harmonic transition-state theory on rev-vdW-DF2 run on the reaction Rh(C2H4)(Cp)* → Rh(C2H4)* + (Cp)* on Si-terminated MnP-type RhSi(011) (axes b < a < c) (remark: this method missed its lab check on barriers; the barrier may be far too high, as the path may not begin at the reactant's lowest pose; DFT didn't follow the whole path) finished: log₁₀ of the forward rate constant kf (s⁻¹) at 200 °C = 7.0, log₁₀ of the forward rate constant kf (s⁻¹) at 300 °C = 7.9, log₁₀ of the forward rate constant kf (s⁻¹) at 400 °C = 8.6, log₁₀(k_−1/s⁻¹), reverse step, per site with θ = 1 for each reacting adsorbate, T = 300 °C = 7.4
harmonic transition-state theory on rev-vdW-DF2 run on Ta(CH3O)2(a) → Ta(CH3O)(a) + CH3O(a) at the Si-terminated TaSi2(10-12) surface (remark: this method missed its lab check on barriers) finished: log₁₀ of the forward rate constant kf (s⁻¹) at 200 °C = 11.3, log₁₀ of the forward rate constant kf (s⁻¹) at 300 °C = 11.6, log₁₀ of the forward rate constant kf (s⁻¹) at 400 °C = 11.8, log₁₀(k_−1/s⁻¹), reverse step, per site with θ = 1 for each reacting adsorbate, T = 300 °C = 10.1